Calculated properties

Q: What does RPBE give for a Si dangling bond (two O neighbors and one Si neighbor) near the interface between SiO2 and Si0.75Ge0.25(110) pseudomorphically strained to Si (1.4 Å into the amorphous SiO2 from interface 1, total charge 0, reaction: Si• + H2S → Si-SH + H) (remark: one path at one site in one model; the bonds that change differ from those named; the released atom ends up bonded, not free; may include a change elsewhere in the stack; not checked against measurements)?
A: The initial-state energy on the reaction path, measured from the bare neutral dangling bond and isolated H2S is 1.58 eV, the TS energy referenced to the separated reactants, neutral dangling bond and gas-phase H2S is 1.72 eV and the final-state energy on the reaction path, measured from the unreacted neutral dangling bond and isolated H2S is 0.30 eV.